DFT results

In₃PAsSb (Imm2)
functional: DFT (LDA)
remark: without LO-TO splitting
maximum zone-center phonon frequency (no LO-TO splitting): 292 cm⁻¹

Ti₂TaVGe₂Si₆ (C2), -3% axial strain in the [010] direction
functional: DFT-PBEsol
cell length a: 8.588 Å
b lattice parameter: 7.985 Å
lattice constant c: 4.777 Å
density ρ: 6.503 g/cc
average nearest-neighbor distance: 2.527 Å
shortest center-to-vertex distance in the Si coordination polyhedron: 2.496 Å

ordered Ba₀.₅Sr₀.₅TiO₃ (Pm)
functional: DFT-PBEsol
cell length a: 3.961 Å
b lattice parameter: 3.931 Å
lattice constant c: 7.913 Å
density ρ: 5.617 g/cc
average nearest-neighbor distance: 2.064 Å
angle between the a and c axes of the conventional cell: 90.14 deg

LiBiO3 (R-3)
functional: SevenNet-0+D3(BJ) (machine-learned potential)
remark: without LO-TO splitting
maximum zone-center phonon frequency (no LO-TO splitting): 538 cm⁻¹

Hg₃AsSe₄I, 2D slab, in-plane ε_xx = ε_yy = +2%
functional: DFT-PBEsol
remark: doubtful
ionization potential: 5.79 eV

GeZn₂O₃ (P3m1)
functional: DFT-PBE
volume per atom: 13.7 A^3/atom

ordered Cd₀.₅Zn₀.₅Cl₂, 2D slab, in-plane ε_xx = ε_yy = +3.6%
functional: DFT-PBE
remark: doubtful
lowest optical phonon frequency at Γ (imaginary shown as negative): 38.92 cm⁻¹

1T-GeSe₂, at the lattice parameters of SnSe₂
functional: DFT (LDA)
remark: doubtful
N(E) within ~0.2 eV of E_F: 0.368 states/eV per atom

MoZrV₂Si₄ (Pmm2)
functional: PET-OMat-S (machine-learned potential)
Voigt–Reuss–Hill shear modulus: 51.02 GPa
VRH-averaged elastic modulus E: 137.4 GPa
ν_H: 0.346
polycrystalline longitudinal elastic wave velocity v_l: 6.254 km/s
polycrystalline transverse sound velocity: 3.032 km/s
Θ_D (elastic): 411.2 K

WTiO4 (Cmmm), +3% biaxial strain in the (010) plane
functional: DFT-PBEsol
volume per atom: 11.2 A^3/atom

ordered PbS₀.₅Se₀.₅ (P4/mmm), -1% axial strain in the [001] direction
functional: DFT-PBEsol
E(ε) − E(0): 1.268 meV per atom
σ_uniaxial (tensile > 0): -1.483 GPa

ZnF₂ (P3₁21)
functional: DFT-PBEsol
density ρ: 3.939 g/cc
average nearest-neighbor distance: 1.902 Å
Zn-site bond length averaged over the 4 nearest neighbours: 1.912 Å
measured: ZnF2 (P42/mnm): density 4.95 g/cm³ (298 K)

TlCoO₂ (Pna2₁)
functional: PBE+U
heat of formation: -1.06 eV per atom

ZrTa₆C₇ (R3̄m), ε_biax = +0.75% in the (0001) plane
functional: DFT-PBEsol
cell length a: 3.183 Å
lattice constant c: 53.93 Å
density ρ: 13.27 g/cc
average nearest-neighbor distance: 2.234 Å
shortest center-to-vertex distance in the C coordination polyhedron: 2.223 Å
maximum distance from C to its first-shell neighbors: 2.308 Å

TaW₂MoSe₈ (Pmm2), ε_biax = +1% in the (010) plane
functional: PBE+D3(BJ)
cell length a: 3.351 Å
b lattice parameter: 12.61 Å
lattice constant c: 5.810 Å
density ρ: 8.632 g/cc
average nearest-neighbor distance: 2.548 Å
shortest center-to-vertex distance in the Se coordination polyhedron: 2.542 Å

Pd₃NiGeSi₃ (Pm)
functional: SevenNet-l3i5 (machine-learned potential)
remark: without LO-TO splitting
maximum zone-center phonon frequency (no LO-TO splitting): 337 cm⁻¹